Computed values

a-Al2O3 with OH (reconstructed), OH → Cl at 5.4 nm⁻², recoil ejection of AlCl2 from the surface, kick along the outward normal to the group AlCl2 as a whole, which has 2 Al-O bonds to the surface and whose Al lies 1.77 Å below the highest atom, 1.11 nm² cell at 0 K | r²SCAN molecular dynamics (remark: not checked against measurements; a learned potential made the glass) | est. post-escape outward K.E. of AlCl2 (recoil energy 23.68 eV) 8.84 eV | est. post-escape outward K.E. of AlCl2 (recoil energy 25.02 eV) 11.45 eV | est. post-escape outward K.E. of AlCl2 (recoil energy 27.92 eV) 15.72 eV